{"formula": "tetragonal Fe2Co4AlZn", "sg": "P4/nmm, tetragonal", "xc": "DFT-PBEsol", "density of states within about 0.4 eV of the Fermi energy [states/eV per atom]": 0.515, "spin polarisation in the vicinity of the Fermi level [%]": -8.29, "maximum local spin moment [Bohr magnetons]": 2.643}
{"formula": "SrMn2Al9", "sg": "P6/mmm", "xc": "WC", "density of states within about 0.4 eV of the Fermi energy [states/eV per atom]": 0.497, "spin polarisation in the vicinity of the Fermi level [%]": -25.60, "maximum local spin moment [Bohr magnetons]": 1.284}
{"formula": "tetragonal Mg2Pt9Ir", "sg": "P4/mmm, tetragonal", "xc": "DFT (r2SCAN)", "density of states within about 0.4 eV of the Fermi energy [states/eV per atom]": 0.829, "spin polarisation in the vicinity of the Fermi level [%]": 0.04, "polycrystalline shear modulus in the Voigt-Reuss-Hill approximation [GPa]": 91.63, "VRH-averaged elastic modulus E [GPa]": 242.7, "C11 [GPa]": 322.6, "C12 [GPa]": 188.1}
{"formula": "orthorhombic Ni3HgAlGa", "sg": "Pmmm, orthorhombic", "case": "-0.5% biaxial strain in the (001) plane", "xc": "DFT (r2SCAN)", "density of states within about 0.4 eV of the Fermi energy [states/eV per atom]": 0.454, "energy relative to the unstrained structure [meV per atom]": 0.410, "⟨σ∥⟩ (tension positive) [GPa]": -1.005}
{"formula": "cubic PuTl3", "sg": "Pm-3m, cubic", "case": "+3% biaxial strain in the (111) plane", "xc": "DFT-PBEsol", "density of states within about 0.4 eV of the Fermi energy [states/eV per atom]": 1.867, "maximum local spin moment [Bohr magnetons]": 5.385, "⟨σ∥⟩ (tension positive) [GPa]": 2.861}
{"formula": "Sn3V3C4Ge2", "sg": "Pmm2", "case": "on the lattice of Sn3Si3C4Ge2", "xc": "DFT-PBEsol", "density of states within about 0.4 eV of the Fermi energy [states/eV per atom]": 0.643}
{"formula": "monoclinic W4Te7S", "sg": "Pm, monoclinic", "case": "-0.75% biaxial strain in the (001) plane", "xc": "r²SCAN+D3(BJ)", "density of states within about 0.4 eV of the Fermi energy [states/eV per atom]": 0.219, "energy relative to the unstrained structure [meV per atom]": 1.543, "⟨σ∥⟩ (tension positive) [GPa]": -1.407}
{"formula": "orthorhombic VNiSi", "sg": "Pnma, orthorhombic", "case": "+1.2% uniaxial strain along [001]", "xc": "DFT (r2SCAN)", "density of states within about 0.4 eV of the Fermi energy [states/eV per atom]": 0.715, "energy relative to the unstrained structure [meV per atom]": 1.071, "uniaxial tensile stress (negative in compression) [GPa]": 2.505}
{"formula": "orthorhombic dimanganese boride", "sg": "Fddd, orthorhombic", "case": "-1.5% biaxial strain in the (100) plane", "xc": "DFT-PBEsol", "density of states within about 0.4 eV of the Fermi energy [states/eV per atom]": 0.938, "energy relative to the unstrained structure [meV per atom]": 8.722, "⟨σ∥⟩ (tension positive) [GPa]": -11.20}
{"formula": "LiO2", "sg": "Pa-3", "xc": "WC", "density of states within about 0.4 eV of the Fermi energy [states/eV per atom]": 1.214}
{"formula": "rhombohedral CaPd4O8", "sg": "R-3m, rhombohedral", "case": "-3% biaxial strain in the (0001) plane", "xc": "BEEF-vdW", "remark": "doubtful: the average over energy may be far from the value at the Fermi level itself, and can even change the other way", "density of states within about 0.4 eV of the Fermi energy [states/eV per atom]": 0.845}
{"formula": "AgGe2Te3", "sg": "C2/m", "case": "C2/m order", "xc": "mBEEF", "density of states within about 0.4 eV of the Fermi energy [states/eV per atom]": 0.400}
{"formula": "Pt5SSe8Te", "sg": "P3m1", "case": "+2.25% biaxial strain in the (0001) plane", "xc": "rev-vdW-DF2", "density of states within about 0.4 eV of the Fermi energy [states/eV per atom]": 0.311, "energy relative to the unstrained structure [meV per atom]": 10.75, "⟨σ∥⟩ (tension positive) [GPa]": 3.765}
{"formula": "tetragonal Pu3Al", "sg": "P4mm, tetragonal", "case": "+1.2% biaxial strain in the (001) plane", "xc": "DFT (r2SCAN)", "density of states within about 0.4 eV of the Fermi energy [states/eV per atom]": 1.337, "maximum local spin moment [Bohr magnetons]": 4.484}
{"formula": "monoclinic Zr2Se3Te", "sg": "C2/m, monoclinic", "case": "+0.5% uniaxial strain along [010]", "xc": "rev-vdW-DF2", "density of states within about 0.4 eV of the Fermi energy [states/eV per atom]": 0.230, "energy relative to the unstrained structure [meV per atom]": 0.107, "uniaxial tensile stress (negative in compression) [GPa]": 0.379}
{"formula": "orthorhombic AuIn2", "sg": "Pnma, orthorhombic", "case": "+1.6% biaxial strain in the (100) plane", "xc": "DFT (r2SCAN)", "density of states within about 0.4 eV of the Fermi energy [states/eV per atom]": 0.387, "energy relative to the unstrained structure [meV per atom]": 3.033, "⟨σ∥⟩ (tension positive) [GPa]": 1.069}
{"formula": "trigonal Sn2Ta2SSe7", "sg": "P3m1, trigonal", "case": "-0.8% biaxial strain in the (0001) plane", "xc": "rev-vdW-DF2", "density of states within about 0.4 eV of the Fermi energy [states/eV per atom]": 0.359, "energy relative to the unstrained structure [meV per atom]": 1.418, "⟨σ∥⟩ (tension positive) [GPa]": -1.194}
{"formula": "tetragonal AuZnAs", "sg": "P4/nmm, tetragonal", "xc": "DFT-PBEsol", "remark": "doubtful", "density of states within about 0.4 eV of the Fermi energy [states/eV per atom]": 0.400, "ΔE vs. F-43m order [meV per atom]": 37.86}
{"formula": "trigonal TiPt3Se6Te2", "sg": "P3m1, trigonal", "case": "on the lattice of HfPt3Se6Te2", "xc": "SCAN+rVV10", "density of states within about 0.4 eV of the Fermi energy [states/eV per atom]": 0.279, "spin polarisation in the vicinity of the Fermi level [%]": 18.70, "maximum local spin moment [Bohr magnetons]": 0.177}
{"formula": "IrNi3Ag6Al2", "sg": "P3m1", "xc": "AM05", "density of states within about 0.4 eV of the Fermi energy [states/eV per atom]": 0.629}
{"formula": "orthorhombic Fe2CoPt3", "sg": "Cmmm, orthorhombic", "case": "at 5 GPa", "xc": "DFT-PBEsol", "density of states within about 0.4 eV of the Fermi energy [states/eV per atom]": 0.926, "spin polarisation in the vicinity of the Fermi level [%]": -41.15, "maximum local spin moment [Bohr magnetons]": 2.920}
{"formula": "monoclinic NbCrW4CN5", "sg": "Pm, monoclinic", "xc": "DFT (r2SCAN)", "density of states within about 0.4 eV of the Fermi energy [states/eV per atom]": 0.306, "spin polarisation in the vicinity of the Fermi level [%]": 24.32, "maximum local spin moment [Bohr magnetons]": 2.520}
{"formula": "orthorhombic Nb3Mo13", "sg": "Amm2, orthorhombic", "case": "-2.4% biaxial strain in the (001) plane", "xc": "hybrid DFT (HSE06)", "density of states within about 0.4 eV of the Fermi energy [states/eV per atom]": 0.416, "energy relative to the unstrained structure [meV per atom]": 26.56, "⟨σ∥⟩ (tension positive) [GPa]": -12.13}
{"formula": "orthorhombic CrV2CN2", "sg": "Fmmm, orthorhombic", "case": "+1% biaxial strain in the (001) plane, other dimensions held", "xc": "hybrid DFT (HSE06)", "density of states within about 0.4 eV of the Fermi energy [states/eV per atom]": 0.208, "spin polarisation in the vicinity of the Fermi level [%]": 10.14, "maximum local spin moment [Bohr magnetons]": 2.137}